MgZn3Se4 (space group Pm) was studied in HSE06, where its K_0 equals 58 GPa.

Within PBEsol, 3R β-CuCNS (space group R3m) is found to have a K_0 of 56 GPa.

In2BP3 (space group Imm2) was studied in MACE-MPA-0+D3(BJ) (machine-learned potential), where its K_0 equals 75 GPa.

CaRhO6Br (space group P312) was studied in SevenNet-0 (machine-learned potential), where its K_0 equals 79 GPa.

Within HISS, HfAuCuAl (space group F-43m) is found to have a K_0 of 151 GPa.

Within r2SCAN, Ba2La2O5 (space group C2/m) is found to have a K_0 of 93 GPa.

TiMoAl (space group P6_3/mmc) was studied in PBEsol, where its K_0 equals 171 GPa.

Ge2Bi2TeSe5 (space group Cm) was studied in MACE-MPA-0+D3(BJ) (machine-learned potential), where its K_0 equals 28 GPa.

Within HISS, Hf3TaC (space group Pm-3m) is found to have a K_0 of 167 GPa.

Within PBEsol, Li2ZnSnSe2Te2 (space group C2) is found to have a K_0 of 33 GPa.

AlNb4 (space group C2/m) was studied in PBEsol, where its K_0 equals 166 GPa.

CaZn2As2 (space group P-3m1) was studied in PET-OMAD-S (machine-learned potential), where its K_0 equals 62 GPa.